Simulation summary

Compound & Symmetry & Method & Result \\
\hline
EuTa2O6 & C2/m & PBE & ρ 7.58 g cm⁻³; energy relative to competing phases 26 meV per atom; atomisation energy per atom 7.07 eV atom⁻¹; density of states at the Fermi level 0.22 per eV per atom \\
Na$_2$Fe$_3$O$_4$N & No. 4 & r2SCAN & ρ 3.71 g cm⁻³; atomisation energy per atom 4.61 eV atom⁻¹ \\
Sr2MnP2 & Cmc21 & r2SCAN & ρ 3.74 g cm⁻³; energy relative to competing phases 34 meV per atom; atomisation energy per atom 3.85 eV atom⁻¹ \\
KCo$_2$SeS & No. 107 & r2SCAN & ρ 4.54 g cm⁻³; energy relative to competing phases 40 meV per atom; atomisation energy per atom 3.82 eV atom⁻¹; density of states at the Fermi level 0.41 per eV per atom \\